1. MgPd2As (space group Pnma): r²SCAN density of states within about 0.4 eV of the Fermi level 0.315 states/eV per atom
2. Ti4WAl2C3 (space group R3m): PBEsol density of states within about 0.4 eV of the Fermi level 0.344 states/eV per atom
3. TiWMn4 (space group F-43m): AM05 density of states within about 0.4 eV of the Fermi level 1.454 states/eV per atom
4. Fe3Co2Pt3Ni4 (space group Pmm2): PBEsol density of states within about 0.4 eV of the Fermi level 0.827 states/eV per atom, spin polarisation near the Fermi level -45.41 %, largest spin moment on one atom 3.009 μB
5. La6Bi3SbTe2 (space group C2/m), neutral Bi vacancy (site 2 of 2), 36-atom cell: r²SCAN density of states within about 0.4 eV of the Fermi level 0.472 states/eV per atom
6. Rh2AgGa2 (space group P4/mbm): HSE06 density of states within about 0.4 eV of the Fermi level 0.301 states/eV per atom
7. Nb2IrSi2 (space group C2/m), neutral iridium-site vacancy, 30-atom supercell: HSE06 density of states within about 0.4 eV of the Fermi level 0.347 states/eV per atom
8. TiNb2Ru6Al3 (space group C2/m), cadmium incorporated on the aluminum sublattice (site 2 of 2), 1 in every 6 substituted: PBEsol density of states within about 0.4 eV of the Fermi level 0.587 states/eV per atom
9. TiSnTaS6 (space group Cm), neutral sulfur self-interstitial, 27-atom supercell: r²SCAN+D3(BJ) density of states within about 0.4 eV of the Fermi level 0.353 states/eV per atom
10. RuRh5Al6 (space group Immm), germanium incorporated on the aluminum sublattice (next to 6 Rh and 2 Ru), 1 in every 12 substituted: r²SCAN+SOC (remark: doubtful) density of states within about 0.4 eV of the Fermi level 0.248 states/eV per atom
11. TaSnS3Se (space group P3m1), nitrogen incorporated on the sulfur sublattice (site 2 of 3), 1 in every 12 substituted: HISS density of states within about 0.4 eV of the Fermi level 0.224 states/eV per atom
12. HfSnTe2 (space group P4mm): BEEF-vdW density of states within about 0.4 eV of the Fermi level 0.678 states/eV per atom
13. Zr3AgZn2 (space group P4/mmm), neutral zirconium-site vacancy (8-fold site), 24-atom supercell: r²SCAN+SOC density of states within about 0.4 eV of the Fermi level 0.842 states/eV per atom
14. ZrCuGa (space group F-43m), Hf substituting for Zr, 1 in 8: rev-vdW-DF2 density of states within about 0.4 eV of the Fermi level 0.238 states/eV per atom
15. Ti5Ru6Sb (space group Immm), neutral titanium-site vacancy (site 3 of 3), 24-atom supercell: HSE06 (remark: doubtful: the average over energy may be far from the value at the Fermi level itself, and can even change the other way) density of states within about 0.4 eV of the Fermi level 0.322 states/eV per atom
16. CaZn2Al2 (space group P4/nmm): optB88-vdW density of states within about 0.4 eV of the Fermi level 0.347 states/eV per atom